First-principles data

r2SCAN predicts that Ru2Ge (Pnma) has a reflectivity at 450 nm of 58 %, a reflectivity at 550 nm of 62 %, a reflectivity at 633 nm of 62 % and a reflectivity at 650 nm of 62 %.
r2SCAN gives Ba3Cu9Zn2 (Immm) a reflectivity at 450 nm of 50 %, a reflectivity at 550 nm of 57 %, a reflectivity at 633 nm of 63 % and a reflectivity at 650 nm of 65 %.
r2SCAN predicts that BaPt2Sb2 (P4/nmm) has a reflectivity at 450 nm of 37 %, a reflectivity at 550 nm of 46 %, a reflectivity at 633 nm of 53 % and a reflectivity at 650 nm of 53 %.
r2SCAN predicts that tetragonal In8NiY2 (P4/mmm) has a reflectivity at 450 nm of 65 %, a reflectivity at 550 nm of 67 %, a reflectivity at 633 nm of 65 % and a reflectivity at 650 nm of 64 %.
r2SCAN predicts that orthorhombic ZnIrCa (Imma) has a reflectivity at 450 nm of 47 %, a reflectivity at 550 nm of 56 %, a reflectivity at 633 nm of 57 % and a reflectivity at 650 nm of 56 %.
r2SCAN gives trigonal Zn3Cu2 (P-3m1) a reflectivity at 450 nm of 51 %, a reflectivity at 550 nm of 74 %, a reflectivity at 633 nm of 80 % and a reflectivity at 650 nm of 81 %.
r2SCAN gives Y3IrPtAgIn3 (P-6) a reflectivity at 450 nm of 48 %, a reflectivity at 550 nm of 53 %, a reflectivity at 633 nm of 53 % and a reflectivity at 650 nm of 53 %.
r2SCAN gives rhombohedral Al2CuBa (R3m) a reflectivity at 450 nm of 44 %, a reflectivity at 550 nm of 50 %, a reflectivity at 633 nm of 45 % and a reflectivity at 650 nm of 45 %.
r2SCAN gives tetragonal Pd12NbSc3 (P4/mmm) a reflectivity at 450 nm of 63 %, a reflectivity at 550 nm of 57 %, a reflectivity at 633 nm of 57 % and a reflectivity at 650 nm of 58 %.
r2SCAN gives orthorhombic Pt2Pd6V (Fmmm) a reflectivity at 450 nm of 73 %, a reflectivity at 550 nm of 75 %, a reflectivity at 633 nm of 76 % and a reflectivity at 650 nm of 76 %.
r2SCAN gives B2 MgLu a reflectivity at 450 nm of 53 %, a reflectivity at 550 nm of 56 %, a reflectivity at 633 nm of 59 % and a reflectivity at 650 nm of 60 %.
r2SCAN predicts that tetragonal InPt3Y2Si4 (P-4m2) has a reflectivity at 450 nm of 46 %, a reflectivity at 550 nm of 44 %, a reflectivity at 633 nm of 46 % and a reflectivity at 650 nm of 47 %.
r²SCAN+U predicts that SrMnSbO6 (P312) has a reflectivity at 450 nm of 14 %, a reflectivity at 550 nm of 11 %, a reflectivity at 633 nm of 11 % and a reflectivity at 650 nm of 11 %.
r2SCAN gives tetragonal Al2Au2Sr (I4/mmm) a reflectivity at 450 nm of 64 %, a reflectivity at 550 nm of 63 %, a reflectivity at 633 nm of 63 % and a reflectivity at 650 nm of 63 %.
r2SCAN predicts that orthorhombic FeNb2B2 (Immm) has a reflectivity at 450 nm of 47 %, a reflectivity at 550 nm of 49 %, a reflectivity at 633 nm of 52 % and a reflectivity at 650 nm of 52 %.
r2SCAN predicts that tetragonal InAu2Pd9 (P4/mmm) has a reflectivity at 450 nm of 57 %, a reflectivity at 550 nm of 63 %, a reflectivity at 633 nm of 67 % and a reflectivity at 650 nm of 67 %.
r2SCAN predicts that rhombohedral Ga12Pt6Ca (R-3m) has a reflectivity at 450 nm of 59 %, a reflectivity at 550 nm of 58 %, a reflectivity at 633 nm of 59 % and a reflectivity at 650 nm of 59 %.
r2SCAN gives orthorhombic CuAsSe (Pnma) a reflectivity at 450 nm of 38 %, a reflectivity at 550 nm of 40 %, a reflectivity at 633 nm of 39 % and a reflectivity at 650 nm of 38 %.
r2SCAN predicts that tetragonal AuRhV2 (P4/mmm) has a reflectivity at 450 nm of 62 %, a reflectivity at 550 nm of 60 %, a reflectivity at 633 nm of 56 % and a reflectivity at 650 nm of 56 %.
r²SCAN+rVV10 predicts that orthorhombic GeTeSe (Pmm2) has a reflectivity at 450 nm of 31 %, a reflectivity at 550 nm of 31 %, a reflectivity at 633 nm of 32 % and a reflectivity at 650 nm of 31 %.
r2SCAN predicts that cubic AuSr4 (Pm-3m) has a reflectivity at 450 nm of 49 %, a reflectivity at 550 nm of 75 %, a reflectivity at 633 nm of 77 % and a reflectivity at 650 nm of 77 %.
r2SCAN predicts that L12 NbCo3 (Pm-3m) has a reflectivity at 450 nm of 69 %, a reflectivity at 550 nm of 65 %, a reflectivity at 633 nm of 66 % and a reflectivity at 650 nm of 66 %.
r2SCAN predicts that purple plague (AuAl2) has a reflectivity at 450 nm of 31 %, a reflectivity at 550 nm of 19 %, a reflectivity at 633 nm of 78 % and a reflectivity at 650 nm of 82 %.
r2SCAN predicts that ScHf3Ir12 (P4/mmm) has a reflectivity at 450 nm of 41 %, a reflectivity at 550 nm of 52 %, a reflectivity at 633 nm of 57 % and a reflectivity at 650 nm of 56 %.